Computed values

crystal & case & theory & remark & IR intensity per cell summed over both in-plane directions [km/mol] \\
\hline
hydroxylated α-cristobalite SiO₂(101) (single silanols, 4.9 OH/nm²) & band of the bend of OH bonded to Si (mixed with the Si-O stretch of OH bonded to Si; motion of the slab's own bonds; 6 modes per cell) at the reacting site after the step O-SiMe3* + WF6 → O-WF5* + SiMe3F (earlier: SiMe3(NMe2) binds at O-H and loses NMe2 as HNMe2), 1.6 nm² supercell & GGA-PBEsol & not checked against measurements; the product may have lower forms; rough, from few k-points & 850 \\